Computed values

compound & space group & experimental value & method & remark & result \\
\hline
MgZnSe2 & Cm & - & r2SCAN+rVV10 & - & elastic constant C$_{46}$ 7.1 GPa \\
NH4BeCl3 & P1 & - & r2SCAN+rVV10 & - & electron effective mass m* 0.47 m₀ \\
MgCu$_{6}$Zn$_{5}$ & No. 65 & - & r2SCAN meta-GGA & - & V$_{zz}$ at the Mg nucleus 0.17 ×10²¹ V/m²; EFG asymmetry (Mg) 0.03; magnitude of the Mg quadrupole coupling constant 0.835 MHz; highest-frequency Mg NQR line 0.250 MHz \\
MnFeAl$_{2}$ & No. 65 & - & r2SCAN meta-GGA & - & DOS at E$_{F}$ 0.38 per eV per atom \\
strontium carbonate (SrCO$_{3}$) & No. 11 & SrCO3 (strontianite, Pnma): formation enthalpy = -1218 kJ/mol (298 K) & r2SCAN meta-GGA & - & enthalpy of formation -2.45 eV atom⁻¹ \\
Y$_{5}$SnBi$_{4}$ & No. 87 & - & r2SCAN+rVV10 & - & DOS at E$_{F}$ 0.30 per eV per atom \\
Mg2CuAu4Sn & R-3m & - & r2SCAN meta-GGA & - & DOS at E$_{F}$ 0.27 per eV per atom \\
Mg$_{2}$AgGe & No. 123 & - & r2SCAN meta-GGA & - & ⟨V$_{Bader}$⟩(Mg) 6.3 Å³; ⟨V$_{Bader}$⟩(Ag) 30.1 Å³; ⟨V$_{Bader}$⟩(Ge) 31.2 Å³ \\
Ti$_{5}$TaC$_{6}$ & No. 12 & - & r2SCAN meta-GGA & - & unscreened Drude plasma energy 4.76 eV; smallest principal Drude plasma energy ħω_p 4.70 eV; energy of the lowest plasmon mode 11.57 eV; opaque-surface solar absorptance α$_{sol}$ 52 %; visible light transmittance of a 10 nm film 26 %; spectral extent of optical hyperbolicity 0.00 eV \\
Ga$_{2}$ZrCl$_{6}$ & No. 14 & - & r2SCAN+rVV10 & - & V$_{zz}$ at the Ga nucleus 0.83 ×10²¹ V/m²; EFG asymmetry (Ga) 0.89; magnitude of the Ga quadrupole coupling constant 3.43 MHz; highest-frequency Ga NQR line 1.93 MHz; V$_{zz}$ at the Zr nucleus -1.51 ×10²¹ V/m²; EFG asymmetry (Zr) 0.97 \\
Cr$_{7}$TiO$_{12}$ & No. 1 & - & r2SCAN meta-GGA & - & average on-site plus induced spin moment μ$_{s}$ per Ti 0.73 μB \\
LuCm3V4O16 & C222 & - & r2SCAN meta-GGA & - & Lu 5d orbital occupancy per atom 1.1; barycentre of the filled part of the Lu 5d band referenced to the valence band edge E$_{v}$ -3.36 eV; Lu 4f orbital occupancy per atom 14; barycentre of the filled part of the Lu 4f band referenced to the valence band edge E$_{v}$ -2.49 eV; per-atom curium 6d orbital population (occupied states) 1.1; centroid of the occupied Cm 6d PDOS (VBM set to zero) -3.36 eV \\
C12H8Br2N2O2Os & Pc & - & HSE06 hybrid DFT & - & theoretical VBM–CBM gap 2.84 eV \\
Pd$_{2}$Pt$_{3}$Cu$_{3}$ & No. 12 & - & r2SCAN meta-GGA & - & Pd-4d N(E$_{F}$) per eV per Pd atom 1.07; Pt-5d N(E$_{F}$) per eV per Pt atom 1.05; Cu-3d N(E$_{F}$) per eV per Cu atom 0.23 \\
C$_{6}$H$_{8}$NO$_{3}$P & No. 4 & - & r2SCAN+rVV10 & - & splitting of the top two valence bands 0.08 eV \\
ScMgIr$_{2}$ & No. 123 & - & r2SCAN meta-GGA & - & enthalpy of formation -0.76 eV atom⁻¹ \\
Fe$_{3}$B$_{7}$O$_{14}$ & No. 9 & - & r2SCAN+U shifted to the HSE06 gap & - & refractive index n (λ → ∞) 1.77; electronic dielectric constant 3.14; n at 589 nm 1.82; long-wavelength birefringence 0.111; birefringence at 589 nm 0.141; photon energy at which the direct absorption coefficient reaches 1 μm⁻¹ 3.09 eV \\
SrCuPuSe$_{4}$ & No. 11 & - & r2SCAN meta-GGA & - & enthalpy of formation -1.43 eV atom⁻¹ \\
AgP$_{2}$Se$_{6}$ & No. 15 & - & r2SCAN+rVV10 & - & Ag 4d orbital occupancy per atom 9.8; occupied Ag 4d band centre relative to E$_{F}$ -3.56 eV; P 3p orbital occupancy per atom 3.0; Se 4p orbital occupancy per atom 4.3; occupied Se 4p band centre relative to E$_{F}$ -2.71 eV \\
Ni$_{2}$ZnGa & No. 123 & - & r2SCAN meta-GGA & - & real part of the dielectric function at 633 nm -4.6; imaginary permittivity ε″ at 633 nm 11 \\
Ca2Au2In3Al & Cm & - & r2SCAN meta-GGA & - & maximum ρλ over the transport axes 28.1 ×10⁻¹⁶ Ω m² \\
Sr$_{5}$In$_{2}$Bi$_{6}$ & No. 55 & - & r2SCAN+rVV10 & metallic, and in good metals electrons carry most of the heat & bulk/shear modulus ratio 1.56; longitudinal speed of sound 2.96 km/s; speed of sound (transverse waves) 1.74 km/s; Debye velocity 1.93 km/s; θ$_{D}$ 175 K; glass limit of κ$_{lat}$ 0.33 W/m-K \\
Hf$_{3}$Ru$_{2}$Pt & No. 123 & - & r2SCAN meta-GGA & - & absorption cross section per unit volume of a small sphere in water from 400 to 700 nm 15 μm²/μm³; absorption cross section per unit volume of a small sphere in water from 700 to 1350 nm 5.9 μm²/μm³ \\
CsTb$_{2}$Ag$_{3}$Se$_{5}$ & No. 63 & - & r2SCAN+rVV10 & - & electron effective mass m* 0.24 m₀ \\